DFT results

LaRuAl (C2/m) | r2SCAN meta-GGA | calculated band gap: 0.00 eV